Li(110) coating on TiSi-terminated Mn5Si3-type Ti₅Si₃(10−11) | r2SCAN+rVV10 | work of separation 2.03 J/m² | work of adhesion (at most twice the metal's surface energy) 1.10 J/m² | contact angle 0 degrees | spacing 1.23 Å
Ti₂GaN(0001)/Ta₂N(0001) interface | r2SCAN+rVV10 | work of separation 6.11 J/m² | shortest distance across 2.13 Å | contact potential 0.00 eV
Sn(100) on TiO2(001) (brookite structure) | r2SCAN+rVV10 (remark: this method failed a lab check: a work of adhesion's change between two substrates) | work of separation 0.48 J/m² | work of adhesion (at most twice the metal's surface energy) 0.48 J/m² | contact angle 101 degrees
Bi₄Se₃(0001)/NbRu(101) interface | r2SCAN+rVV10 | work of separation 2.33 J/m² | shortest distance across 2.44 Å | contact potential 0.57 eV
TiB(101)/AlGaN₂(010) [wurtzite (10-10)] interface | r2SCAN+rVV10 (remark: this method failed a lab check: work of separation) | work of separation 3.58 J/m²
P4/mmm NbRu(110) on I41/amd TiO2(101) | r2SCAN+rVV10 (remark: this method failed a lab check: work of separation) | work of separation 2.34 J/m²
MgTiO₃(01-12)/Rb₃AuO(110) interface | r2SCAN+rVV10 | work of separation 1.04 J/m² | shortest distance across 1.74 Å | interface dipole 2.58 eV
FePt(001)/ScSb(100) interface | r2SCAN+rVV10 | work of separation 2.46 J/m² | shortest distance across 2.63 Å | contact potential 0.86 eV
MoC(10-11)/Ge₂Sb₂Te₅(0001) interface | r2SCAN+rVV10 (remark: this method failed a lab check: work of separation) | work of separation 1.27 J/m²
Zr₅Te₆(10-11)/La₁₀Si₈O₃(10-10) interface | r2SCAN+rVV10 | work of separation 1.19 J/m² | shortest distance across 2.24 Å | contact potential 1.63 eV
RuO₂(101)/SrZnF₄(101) interface | r2SCAN+rVV10 (remark: this method failed a lab check: work of separation) | work of separation 0.94 J/m²
HfB₂(10-11)/Ni₃Ge(110) interface | r2SCAN+rVV10 | work of separation 4.80 J/m² | shortest distance across 2.00 Å | contact potential -0.08 eV
Fm-3m Ca(110) on Pnma LaCrO3(100) | r2SCAN+rVV10 (remark: this method failed a lab check: work of separation) | work of separation 2.37 J/m²
Sc₂O₂S(0001)/PbS(100) interface | r2SCAN+rVV10 | work of separation 0.45 J/m² | shortest distance across 2.76 Å | interface dipole 0.26 eV
ZnO(0001)A/NaScO₂(0001) interface | r2SCAN+rVV10 | work of separation 1.75 J/m² | shortest distance across 2.02 Å | interface dipole 3.71 eV
TiW(100) [bcc (100)]/OsAs₂(101) interface | r2SCAN+rVV10 (remark: this method failed a lab check: work of separation) | work of separation 4.21 J/m²
Ba₃P₂O₈(0001)/Bi₂Te₂S(0001) interface | r2SCAN+rVV10 | work of separation 0.24 J/m² | shortest distance across 3.54 Å | interface dipole -0.27 eV
two-layer CoNiS₄ | r2SCAN+rVV10 (remark: this method failed a lab check: work of separation) | work of separation 0.934 J/m²
monoclinic MoO₂(10-1)/ScAl₃N₄(010) [wurtzite (11-20)] interface | r2SCAN+rVV10 (remark: this method failed a lab check: work of separation) | work of separation 2.11 J/m²
CuZn(110) coating on Si₃N₄(10−10) (β-silicon nitride type) | r2SCAN+rVV10 (remark: this method failed its lab check) | work of separation 1.86 J/m² | work of adhesion (at most twice the metal's surface energy) 1.86 J/m² | contact angle 81 degrees
P4/mmm MnAl(101) on P42/mnm CrO2(100) | r2SCAN+rVV10 | work of separation 3.25 J/m² | shortest distance across 1.79 Å | contact potential -1.68 eV
R3m MoS2(0001) on Pm-3m PbTiO3(100) | r2SCAN+rVV10 | work of separation 0.50 J/m² | shortest distance across 2.85 Å | interface dipole -0.17 eV
VN(100)/V₅Si₃(100) interface | r2SCAN+rVV10 | work of separation 3.55 J/m² | shortest distance across 1.94 Å | contact potential -0.11 eV
P42/mnm NiF2(100) on P63mc BeO(11-20) | r2SCAN+rVV10 | work of separation 1.33 J/m² | shortest distance across 1.64 Å | interface dipole 1.08 eV